DFT results

HSE06 ΔSCF on r²SCAN+rVV10 geometries predicts that a surface Al atom (bonded to 3 N, and to C of the adsorbate; 1.9 Å below the adsorbate-free surface's top heavy atom) beside intact adsorbed SiMe3(NMe2) on AlN(0001), with three F for every four top Al atoms (coverage 1.00 per nm²) (remark: its lab check passed, but had no case like this; the slab has an unscreened polarization field; the slab's own field lowers the top's lines by roughly 0.55 eV against the substrate's; its calibration, in a metal, may not carry over; a bond of the surface opens) has a BE(Al 2p3/2) relative to E_vac of the surface prior to adsorption (single-line experimental calibration) of 80.39 eV.